Computed values

bare Ir(111), surface Ir atom (bonded to 9 Ir, and to C of the adsorbate; 0.1 Å above the adsorbate-free surface's top heavy atom) beside intact adsorbed RuCp2, coverage 0.98 per nm² by r²SCAN ΔSCF on r²SCAN+rVV10 geometries (remark: its lab check passed, but had no case like this; partly dissociated, with a bond stretched by over 18%; at best metastable, as a reacted form is lower) => Ir 4f7/2 core-level binding energy (CLBE, Fermi-level reference, aligned to one measured peak) 60.50 eV, binding energy offset of the iridium 4f7/2 photoemission peak from the substrate's own peak -0.31 eV, Ir 4f7/2 core-level shift excluding final-state screening, relative to the same line of the substrate -0.43 eV, relaxation contribution to the Ir 4f7/2 chemical shift with respect to the substrate peak 0.12 eV